[MACE-MPA-0 (machine-learned potential)] Sc2CoNiZn2 (Pmma, no. 51), superlattice with 2/2 periodicity: E_f = -0.36 eV/atom